With r²SCAN+D3, we obtain for MgCu$_2$ (Fd$\bar{3}$m, no. 227) a compressional wave velocity v$_p$ of 5.27 km s⁻¹, a shear wave velocity of 2.69 km s⁻¹ and a Debye characteristic temperature of 374 K. In experiments on it, the Debye temperature is 332 K (C15).
With revPBE, we obtain for LaAuSb$_2$ (P4/nmm, no. 129) a compressional wave velocity v$_p$ of 3.33 km s⁻¹, a shear wave velocity of 1.76 km s⁻¹ and a Debye characteristic temperature of 194 K.